DFT results

half-Heusler TiPtGe (F-43m), Ti_i (q = 0), 48-atom supercell, referenced to the pure elements; MACE-MPA-0 (machine-learned potential); ΔE_f: 0.44 eV
pyrite-type platinum dibismuthide (Pa-3), V_Bi (q = 0), in the bismuth-rich limit, using a cell of 24 atoms; PET-OMat-S (machine-learned potential); ΔE_f: 1.40 eV
rhombohedral LiGaS2 (lithium gallium disulfide) (R3m), Ga_i (q = 0), 28-atom supercell, referenced to the pure elements; GGA-PBE; ΔE_f: 1.28 eV
InAlGa2O6 (P1), neutral H interstitial, 30-atom cell, from the pure elements; DFT-LDA (remark: doubtful: it includes the strain energy of another functional's geometry); ΔE_f: 0.57 eV
B1 magnesium monosulfide, S_i (q = 0), in the magnesium-rich limit, using a cell of 32 atoms; PBE+D3 (remark: doubtful: it includes the strain energy of another functional's geometry); ΔE_f: 5.86 eV
Hf3ZrN4 (Pmmm), neutral C interstitial, 32-atom cell, from the pure elements; r²SCAN (remark: doubtful); ΔE_f: 4.08 eV
rhombohedral Bi2 Mn1 Te4 (R-3m), V_Te (q = 0) (next to 3 Bi), 28-atom supercell, referenced to the pure elements; SevenNet-l3i5 (machine-learned potential) (remark: doubtful: it includes the strain energy of another functional's geometry); ΔE_f: 0.94 eV
monoclinic In1 N2 Sc1 (P2/m), V_In (q = 0) (site 1 of 2), 24-atom supercell, referenced to the pure elements; GGA-PBEsol; ΔE_f: 4.84 eV
alpha-ZrSi (Pnma), neutral C interstitial, 32-atom cell, Zr-rich; DFT-LDA (remark: doubtful: it includes the strain energy of another functional's geometry); ΔE_f: 1.48 eV
hexagonal SiC (carborundum) (P63mc), Cu_i (q = 0), biaxially strained by +3.6% in the (0001) plane, supercell of 32 atoms, silicon-rich; PBE+D3 (remark: doubtful: it includes the strain energy of another functional's geometry); ΔE_f: 5.04 eV
cubic Li3Sb (trilithium antimonide) (Pm-3m), V_Li (q = 0) (site 2 of 2), in the lithium-rich limit, using a cell of 32 atoms; MACE-MPA-0 (machine-learned potential); ΔE_f: 0.94 eV
rhombohedral AlN (aluminium nitride) (R-3m), V_N (q = 0), biaxially strained by +0.8% in the (111) plane, supercell of 32 atoms, nitrogen-rich; GGA-PBEsol; ΔE_f: 6.46 eV